DFT results

When the (010) surface of YScInN3 (space group Pmmn) (11.8 Å film) is calculated with DFT (LDA) (remark: doubtful: it includes the strain energy of another functional's geometry), the surface energy is 1.16 J/m².
We ran DFT (PBEsol) on the (010) surface of MoRuAl4 (space group Cmmm) (12.7 Å film) and found that its work function is 3.86 eV.